Sc<sub>4</sub>Sb<sub>2</sub>PS (space group No. 123) by mBEEF => electronic DOS in a window of about ±0.2 eV centered on the Fermi energy 0.276 states/eV per atom